DFT results

1. C6H6N2O4S (Cc), at 3 GPa: rVV10 (remark: doubtful) hole effective mass (harmonic mean over directions) 2.273 m_0
2. Al3NbMo4 (P4/mmm, No. 123): mTASK mean density of states in a window of roughly ±0.2 eV centred on EF 0.507 states/eV per atom
3. Mn6Ga2Al (C2/m): r2SCAN meta-GGA net spin moment 2.38 Bohr magnetons per atom
4. Mo2CoNiSi2 (F-43m, No. 216): r2SCAN meta-GGA mean density of states in a window of roughly ±0.4 eV centred on EF 1.141 states/eV per atom
5. ordered IrIn0.2Al0.8 (P4/mmm, No. 123): r2SCAN-L cell volume per atom 14.3 Å³/atom
6. Zn6SSe4Te (P3m1, No. 156): Stillinger-Weber (force field) bulk elastic modulus 80 GPa
7. KPbTa2O6 (Fm-3m, No. 225), +1% uniaxial strain parallel to [110]: WC mean density of states in a window of roughly ±0.2 eV centred on EF 0.245 states/eV per atom
8. T′-La2CuO4 (I4/mmm), +3.6% shear strain between [001] and [110]: DFT (PBEsol) R(589 nm) 9.854 %, refractive index at a wavelength of 589 nm 1.873, imaginary refractive index (589 nm) 0.237, refractive index at a wavelength of 193 nm 2.338, imaginary refractive index (193 nm) 1.168
9. Sc3Zr3MnSb2 (P-62m, No. 189), 1 GPa: r2SCAN meta-GGA net spin moment 0.23 Bohr magnetons per atom
10. La3Cu2Sn4 (C2/m, No. 12): DFT (PBEsol) mean density of states in a window of roughly ±0.2 eV centred on EF 0.426 states/eV per atom, arithmetic mean of the Voigt and Reuss shear moduli 40.91 GPa, modulus of elasticity (Hill average) 102.6 GPa, Poisson's ratio (Voigt–Reuss–Hill average) 0.254, isotropic aggregate VP 4.112 km/s, polycrystalline transverse sound velocity 2.361 km/s
11. Ta2CoMo6 (C2/m, No. 12): HSE12s mean density of states in a window of roughly ±0.2 eV centred on EF 0.529 states/eV per atom, spin polarisation in the vicinity of the Fermi level 12.15 %, max. atomic spin moment ms 2.239 μ_B
12. In4GaP4Bi (R3m, No. 160), same cell size and shape as In4GaAs4Bi: r2SCAN meta-GGA average nearest-neighbour interatomic distance 2.595 Å, average distance from the P site to its 4 nearest neighbors 2.632 Å